DFT results

the gas-phase reaction HfCpCl3 + HOSiH2OSiH2OH → Hf(OSiH2OSiH2OH)CpCl2 + HCl (path: proton relay through the neighboring OH; second reactant: a molecular model of a pair of neighbouring silanols; surface modeled: silica) was studied in ωB97M-V//ωB97X-D3(BJ) (remark: not checked against measurements; the direct proton transfer may be lower), where its 298 K activation enthalpy for the singlet channel measured from the separated-reactant asymptote equals -4.1 kJ/mol.

Within PBE0-D3(BJ)//ωB97X-D3(BJ), the formation of Ir(CH₂CHCH₂)(SiH₂Cl)Cl(CO)₂ from Ir(CH₂CHCH₂)(CO)₂ and SiH₂Cl₂ by gas-phase oxidative addition (remark: the same calculation in ωB97M-V missed its lab check on activation energies) is found to have a 298 K activation enthalpy for the singlet channel measured from the separated-reactant asymptote of 55.0 kJ/mol.

the gas-phase reaction CoCp(CO)2 + Si(OH)(NH2)3 → Co(OSi(NH2)3)(CO)2 + CpH (second reactant: a molecular model of a silanol on nitride; surface modeled: silicon nitride) was studied in ωB97M-V//ωB97X-D3(BJ) (remark: not checked against measurements; another of the model's groups binds in the highest saddle, which may lie too low; part of the path wasn't followed, so the barrier may be higher), where its 298 K activation enthalpy for the singlet channel measured from the separated-reactant asymptote equals 119.3 kJ/mol.

Within CCSD(T)//PBE0-D3(BJ), the gas-phase reaction SiF3(StBu) → SiF3(SH) + Me2C=CH2 (remark: not checked against measurements) is found to have an enthalpy of activation at 298 K (one step) of 200.3 kJ/mol.

Within RPBE//PBE0-D3(BJ), the gas-phase reaction Mo((CH3)3CN)2(N(CH3)2)2 → MoH((CH3)3CN)2(N(CH3)2) + CH3NCH2 (remark: the same calculation in ωB97M-V missed its lab check on main-group barriers) is found to have an activation enthalpy at 298 K (one step) of 197.0 kJ/mol.

the gas-phase reaction GeH3(vinyl) → GeH2 + C2H4 was studied in ωB97M(2)//PBE0-D3(BJ) (remark: not checked against measurements), where its enthalpy of activation at 298 K (one step) equals 244.3 kJ/mol.

the gas-phase reaction SiF3(NHtBu) → SiF3(NH2) + Me2C=CH2 was studied in ωB97M(2)//PBE0-D3(BJ) (remark: not checked against measurements), where its enthalpy of activation at 298 K (one step) equals 285.5 kJ/mol.

the gas-phase reaction BiH2(OH) → BiH + H2O was studied in r2SCAN-D4//PBE0-D3(BJ) (remark: not checked against measurements; the products need a change of spin), where its enthalpy of activation at 298 K (one step) equals 145.7 kJ/mol.

Within CCSD(T)//PBE0-D3(BJ), the gas-phase reaction BCl2(OEt) → BCl2(OH) + C2H4 (remark: not checked against measurements) is found to have an enthalpy of activation at 298 K (one step) of 256.1 kJ/mol.

Within optB88-vdW//PBE0-D3(BJ), the gas-phase reaction Hdmap → CH3CHCHN(CH3)CH3 + H2O (Hdmap: 1-dimethylamino-2-propanol) (remark: the same calculation in ωB97M-V missed its lab check on main-group barriers) is found to have an activation enthalpy at 298 K (one step) of 243.5 kJ/mol.

the gas-phase reaction Si(CH3)3(NHSi(CH3)3) + SiF(OH)(OSiH3)2 → Si(CH3)3(OSiF(OSiH3)2) + Si(CH3)3(NH2) (second reactant: a molecular model of a silanol beside a fluoride; surface modeled: silica) was studied in PW6B95-D3(BJ)//ωB97X-D3(BJ) (remark: not checked against measurements), where its 298 K activation enthalpy for the singlet channel measured from the separated-reactant asymptote equals 46.6 kJ/mol.

Within PBE0-D3(BJ)//ωB97X-D3(BJ), the gas-phase ligand-exchange reaction SiHCl₃ + BH₃ → SiH₂Cl₂ + BH₂Cl (remark: not checked against measurements) is found to have a 298 K activation enthalpy for the singlet channel measured from the separated-reactant asymptote of 29.0 kJ/mol.

Within PBE0-D3(BJ), the gas-phase reaction Ta(vinyl)Cl4 → TaHCl4 + C2H2 (remark: not checked against measurements; the saddle lies below the separated products) is found to have an enthalpy of activation at 298 K (one step) of 178.8 kJ/mol and a ΔS‡ (298 K, 1 bar), one step of -2 J/(mol K).

the gas-phase reaction GeF4 + H2O → GeF3(OH) + HF was studied in CCSD(T)//PBE0-D3(BJ) (remark: not checked against measurements; the barrier from the reactants' complex may be much higher), where its single-step enthalpy of the transition state relative to separated reactants at 298 K equals 56.8 kJ/mol.

the gas-phase reaction HfCp2Cl2 + Si(OH)(NH2)3 → Hf(OSi(NH2)3)Cp2Cl + HCl (second reactant: a molecular model of a silanol on nitride; surface modeled: silicon nitride) was studied in r2SCAN-D4//ωB97X-D3(BJ) (remark: not checked against measurements; the saddle lies below the separated products), where its 298 K activation enthalpy for the singlet channel measured from the separated-reactant asymptote equals -7.6 kJ/mol.

Within ωB97M(2)//PBE0-D3(BJ), the gas-phase reaction TiI4 + H2O → TiI3(OH) + HI (remark: not checked against measurements; the barrier from the reactants' complex may be much higher) is found to have a single-step enthalpy of the transition state relative to separated reactants at 298 K of 62.7 kJ/mol.

Within r2SCAN-D4//ωB97X-D3(BJ), the gas-phase reaction Ru(C2H5)Cp(CO) + Si(OH)(OSiH3)3 → RuH(OSi(OSiH3)3)(C2H5)Cp(CO) (second reactant: a molecular model of a lone silanol; surface modeled: silica) (remark: not checked against measurements) is found to have a 298 K activation enthalpy for the singlet channel measured from the separated-reactant asymptote of 42.6 kJ/mol.

Within ωB97M-V//ωB97X-D3(BJ), the gas-phase reaction MoH2Cp2 + Si(OH)4 → MoH2(OSi(OH)3)Cp + CpH (second reactant: a molecular model of a silanol, in a model with no Si-H; surface modeled: silica) (remark: not checked against measurements; part of the path wasn't followed, so the barrier may be higher) is found to have a 298 K activation enthalpy for the singlet channel measured from the separated-reactant asymptote of 158.8 kJ/mol.

the gas-phase reaction Ti(N(CH3)2)4 + Si(OH)(NH2)3 → Ti(OSi(NH2)3)(N(CH3)2)3 + HN(CH3)2 (second reactant: a molecular model of a silanol on nitride; surface modeled: silicon nitride) was studied in PBE0-D3(BJ)//ωB97X-D3(BJ) (remark: not checked against measurements), where its 298 K activation enthalpy for the singlet channel measured from the separated-reactant asymptote equals -23.6 kJ/mol.

Within PW6B95-D3(BJ)//ωB97X-D3(BJ), the bimolecular gas-phase insertion step SiF₂ + SiH₂Cl₂ → SiH₂ClSiClF₂ (remark: the same calculation in ωB97M-V missed its lab check on activation energies) is found to have a 298 K activation enthalpy for the singlet channel measured from the separated-reactant asymptote of 46.0 kJ/mol.

Within PBE0-D3(BJ)//ωB97X-D3(BJ), the gas-phase reaction Ga(CH₃)₃ + N₂H₄ → Ga(NH₂NH)(CH₃)₂ + CH₄ (remark: the same calculation in ωB97M-V missed its lab check on activation energies) is found to have a 298 K activation enthalpy for the singlet channel measured from the separated-reactant asymptote of 51.2 kJ/mol.

the gas-phase reaction AlH(CH3)F → AlF + CH4 was studied in r2SCAN+rVV10//PBE0-D3(BJ) (remark: the same calculation in ωB97M-V missed its lab check on main-group barriers), where its activation enthalpy at 298 K (one step) equals 311.6 kJ/mol.

Within PW6B95-D3(BJ)//ωB97X-D3(BJ), the gas-phase abstraction HfF4 + CH3 → HfF3 + CH3F (remark: the same calculation in ωB97M-V missed its lab check on activation energies; strong spin-orbit coupling is left out) is found to have an enthalpy of the doublet transition state relative to the separated reactants at 298 K of 191.5 kJ/mol.

Within ωB97M(2)//PBE0-D3(BJ), the gas-phase reaction Hf(NEt2)(OMe)3 → HfH(OMe)3 + EtN=CHMe (remark: not checked against measurements; the saddle lies below the separated products) is found to have an enthalpy of activation at 298 K (one step) of 162.0 kJ/mol.